Crystal & Symmetry & Functional & V/N [Å³ per atom] \\
\hline
InAl2As3 & P3m1 & GFN1-xTB (tight binding) & 23.1 \\
AlB2 & P6/mmm & AM05 & 8.4 \\